formula; symmetry; system; method; remark; result
VPt8; I4/mmm, no. 139; -; r²SCAN+rVV10; -; density of states within about 0.4 eV of the Fermi level 0.980 states/eV per atom
ZrSnS4; Pmn2_1, no. 31; two-dimensional crystal, 1L; r²SCAN+rVV10; -; ionization energy 6.9 eV
Co2NiCuAl4; Amm2, no. 38; neutral copper antisite on the nickel site, 32-atom supercell, elemental reference states; hybrid DFT (HSE06); doubtful: it includes the strain energy of another functional's geometry; formation energy 1.1 eV
Ti4Nb3; I4/mmm, no. 139; (110) surface plane, film thickness 11.5 Å; DFT-PBEsol; -; density of states within about 0.2 eV of the Fermi level 1.634 states/eV per atom